Simulation summary

DFT (PBEsol) predicts that Ta2NbN3 (P-6) (on the lattice of Ta2VN3) has a mean distance to the nearest neighbour of 2.038 Å and a mean distance from the Nb site to its 6 nearest neighbours of 2.109 Å. DFT (PBE) predicts that W3Ag (#10) (biaxially strained by +1% in the (001) plane, cell otherwise fixed) has a mean distance to the nearest neighbour of 2.712 Å, a shortest distance from Ag to its first shell of neighbours of 2.728 Å and a longest distance from Ag to its first shell of neighbours of 3.269 Å. DFT (PBE) gives Mn6ZnGe (#123) (keeping the Mn6SnGe lattice) a mean distance to the nearest neighbour of 2.620 Å and a mean distance from the Zn site to its 12 nearest neighbours of 2.670 Å. DFT (PBE) predicts that CdZn3Se2Te2 (#115) (keeping the CdZn3S2Te2 lattice) has a mean distance to the nearest neighbour of 2.535 Å and a mean distance from the Se site to its 4 nearest neighbours of 2.469 Å. DFT (PBEsol) gives HfTiCN (#123) (keeping the HfZrCN lattice) a mean distance to the nearest neighbour of 2.289 Å and a mean distance from the Ti site to its 6 nearest neighbours of 2.291 Å. DFT (LDA) predicts that 33R-SiC (-3% strain along [1-100], no Poisson relaxation) has a mean distance to the nearest neighbour of 1.846 Å, a shortest distance from Si to its first shell of neighbours of 1.846 Å and a longest distance from Si to its first shell of neighbours of 1.878 Å. rev-vdW-DF2 gives CrVTe4 (#10) (+5.4% shear deformation between [010] and [001]) a mean distance to the nearest neighbour of 2.676 Å, a shortest distance from V to its first shell of neighbours of 2.689 Å and a longest distance from V to its first shell of neighbours of 2.725 Å. DFT (PBE) gives orthorhombic tridymite (SiO2) (#20) (+2% strain along [001], no Poisson relaxation) a mean distance to the nearest neighbour of 1.621 Å, a shortest distance from Si to its first shell of neighbours of 1.618 Å and a longest distance from Si to its first shell of neighbours of 1.626 Å. DFT (r2SCAN) predicts that Al2TeSe (#123) (keeping the In2TeSe lattice) has a mean distance to the nearest neighbour of 3.169 Å and a mean distance from the Al site to its 13 nearest neighbours of 3.391 Å. DFT (PBE) gives V3Sb (#223) (keeping the Ti3Sb lattice) a mean distance to the nearest neighbour of 2.687 Å and a mean distance from the V site to its 14 nearest neighbours of 3.033 Å. DFT (PBEsol) predicts that HfZr2TaMo2 (#44) (biaxially strained by +3% in the (001) plane, cell otherwise fixed) has a mean distance to the nearest neighbour of 2.848 Å, a shortest distance from Zr to its first shell of neighbours of 2.752 Å and a longest distance from Zr to its first shell of neighbours of 3.253 Å. DFT (r2SCAN) predicts that Nb3Ta3Al2 (Pmm2) (on the lattice of Nb3Mo3Al2) has a mean distance to the nearest neighbour of 2.587 Å and a mean distance from the Ta site to its 14 nearest neighbours of 2.938 Å.